First-principles data

HSE06 gives the (001) surface of PdAu2Al6 (Immm) (12.6 Å film) a near-Fermi-level density of states (DOS, window half-width ≈ 0.2 eV) of 0.332 states/eV per atom.
PBEsol gives Mn_Cd (site 3 of 4) in rhombohedral cadmium mercury telluride Cd₄Hg₃Te₇ (R3m, rhombohedral) (1 in 12) (remark: doubtful: the moment doesn't fit the electron count, so bands are partly filled on this k-mesh) a net spin magnetization integrated over the cell of 4.778 Bohr magnetons and a largest on-site spin moment of 4.229 Bohr magnetons.
r2SCAN gives tetragonal intermetallic CaPd₄Sn₂ (I4/mcm, tetragonal) a near-Fermi-level density of states (DOS, window half-width ≈ 0.4 eV) of 0.380 states/eV per atom.
r2SCAN+D3(BJ)-ATM predicts that V_Ta⁰ (site 1 of 3) in monoclinic CN₃Nb₂Ta₆ (P2/m, monoclinic) (24-atom cell) has a near-Fermi-level density of states (DOS, window half-width ≈ 0.4 eV) of 0.389 states/eV per atom.
MACE-MPA-0+D3(BJ) (machine-learned potential) predicts that monoclinic AgCu₃Hg₂Se₄Si₂Te₄ (C2, monoclinic) has a bulk modulus B_0 of 52 GPa.
r2SCAN gives orthorhombic manganese platinum carbide Mn₅PtC₂ (Immm, orthorhombic) an E_f of -0.11 eV atom⁻¹.
PBEsol+D3(BJ) predicts that tetragonal lithium mercury gallium telluride LiHg₂GaTe₄ (I-42m, tetragonal) has a Voigt–Reuss–Hill shear modulus of 12.84 GPa, a Young's modulus (Voigt–Reuss–Hill average) of 34.87 GPa, a C11 of 49.94 GPa, a C12 of 33.33 GPa, a C13 of 37.45 GPa and a C33 of 54.05 GPa.
EV93 predicts that an orthorhombic nickel titanium oxide NiTi₂O₅(001) slab (Cmcm, orthorhombic) (14.8 Å film) has a largest on-site spin moment of 1.591 Bohr magnetons.
LDA predicts that V_S⁰ in cubic nickel arsenic sulfide (NiAsS) (P2₁3, cubic) (24-atom cell) has a near-Fermi-level density of states (DOS, window half-width ≈ 0.4 eV) of 0.486 states/eV per atom.
PBEsol gives V_B⁰ (site 5 of 7) in monoclinic AsB₇P₄Sb₂ (Cm, monoclinic) (28-atom cell, from the pure elements) (remark: doubtful) a formation enthalpy of 1.59 eV.
HSE06 gives a sheet of InCrS3 (Cmc21) (2 layers) a theoretical energy gap of 1.95 eV.
LDA gives the (010) surface of VTaO4 (P21/c) (9.4 Å film) an electron work function of 5.33 eV.
PET-OMat-S+D3(BJ) (machine-learned potential) predicts that orthorhombic scandium silver selenide ScAgSe₂ (P2₁2₁2₁, orthorhombic) has an E_f of -1.10 eV atom⁻¹.
PBEsol predicts that cubic intermetallic V₆FeIr (Pm-3, cubic) has a bulk modulus B_0 of 247 GPa.
r2SCAN gives monoclinic CdCl₂OPb (P2₁/c, monoclinic) a theoretical minimum direct band gap of 3.778 eV.
HSE06 predicts that Hg2SnSiP4 (I-4) has a theoretical width of the largest electronic gap close to E_F of 1.194 eV and a theoretical occupied-unoccupied gap of 1.194 eV.
r2SCAN predicts that orthorhombic intermetallic Ta₄CoNi (Cmme, orthorhombic) has a volume per atom of 15.4 Å³ per atom.
MACE-MPA-0 (machine-learned potential) predicts that Oᵢ⁰ in tetragonal tantalum palladium telluride Ta₂Pd₉Te (P4/mmm, tetragonal) (24-atom cell, from the pure elements) has a formation enthalpy of -0.84 eV.
LDA predicts that TlCdF2Br (P4mm) (remark: doubtful) has an electron band mass of 1.09 m_0.
r2SCAN predicts that V_O⁰ (site 1 of 5) in triclinic Ba₂Cl₂NiO₁₀Te₄ (P-1, triclinic) (38-atom cell, from the pure elements) has a formation enthalpy of 2.90 eV.
r2SCAN gives Al_Ga in D03 Fe₃Ga (Fm-3m, cubic) (1 in 8) a cell length a of 5.792 Å, a doped-site bond distance d_avg, averaged over the 8 nearest neighbours of 2.510 Å and a change in cell volume per atom of -0.152 %.
LDA predicts that an orthorhombic intermetallic CaMgPd(100) slab (Pnma, orthorhombic) (14.5 Å film) has an electron work function of 4.00 eV.
HSE06 predicts that monoclinic Be₂S₃TeZn₂ (Cm, monoclinic) (remark: doubtful) has a reciprocal of the direction-averaged inverse hole effective mass of 0.357 m_0.
PBEsol predicts that Pb2SrCaTe4 (P2/m) has an E_f of -0.99 eV atom⁻¹.
TM predicts that P_Se (next to 3 Zr) in trigonal PtSe₂Te₂Zr (P3m1, trigonal) (1 in 8) has a near-Fermi-level density of states (DOS, window half-width ≈ 0.4 eV) of 0.209 states/eV per atom.
LDA gives MnAsS4 (C2/m) (remark: doubtful: it includes the strain energy of another functional's geometry) an E_f of -0.41 eV atom⁻¹.
r2SCAN predicts that a rhombohedral intermetallic Mn₃Fe₂Co₂(11-20) slab (R-3m, rhombohedral) (4.8 Å film) (remark: doubtful) has a near-Fermi-level density of states (DOS, window half-width ≈ 0.2 eV) of 1.490 states/eV per atom.
r2SCAN predicts that V_O⁰ (site 4 of 5) in monoclinic yttrium silver tungsten oxide YAgW₂O₈ (C2/m, monoclinic) (24-atom cell) has a net spin magnetization integrated over the cell of 2 Bohr magnetons and a largest on-site spin moment of 0.596 Bohr magnetons.
HSE06 gives V_Ti⁰ in rhombohedral titanium aluminum carbide Ti₂AlC (R-3m, rhombohedral) (28-atom cell) a near-Fermi-level density of states (DOS, window half-width ≈ 0.4 eV) of 0.368 states/eV per atom.
optB88-vdW gives Al_Ga in hexagonal intermetallic Hf₂Mn₃Ga (P6₃/mmc, hexagonal) (1 in 6) a near-Fermi-level density of states (DOS, window half-width ≈ 0.4 eV) of 1.016 states/eV per atom.
SG4 gives a monoclinic ordered Ge₀.₇₅Si₀.₂₅(001) slab (P2₁/m, monoclinic) (13.0 Å film, hydrogen-capped) a theoretical energy gap of 0.41 eV.
r2SCAN predicts that a trigonal At₃CsK₂(10-10) slab (P-3m1, trigonal) (9.0 Å film) has an ionization potential of 4.67 eV.